DFT results

When a Ga atom (bonded to 4 O; 3.12 Å from the defect) at an O vacancy holding one H (charge -1; as H on metal; the missing O was bonded to 2 In and 1 Ga; nearest metals Ga at 1.9 Å, In at 2.0 Å, In at 2.2 Å, Zn at 3.3 Å and Zn at 3.4 Å) in low-density amorphous structure of InGaZnO₄ at 4.75 grams per cubic centimetre is calculated with LAK on r2SCAN geometries (remark: such values missed their lab check; a learned potential made the glass; the structure isn't a minimum in HSE06; metals trap two of the electrons, and in HSE06 such forms are almost never as stable as charge +1), the ⁷¹Ga quadrupolar coupling constant C_Q is -12.6 MHz.